Simulation summary

rhombohedral AlGa4N2P3 [R3m, #160], Ga-site Pb (site 3 of 4), 1/12 substitution by r2SCAN+SOC -> density of states within about 0.4 eV of the Fermi level 0.164 states/eV per atom
MgRhCo2C [P4/mmm], neutral Rh vacancy, 30-atom cell by HSE (remark: doubtful: the run may have ended in a false, metastable or unconverged electronic or spin state) -> density of states within about 0.4 eV of the Fermi level 0.230 states/eV per atom, spin polarisation near the Fermi level 8.87 %, net spin moment of the cell 16.33 μB, largest spin moment on one atom 1.754 μB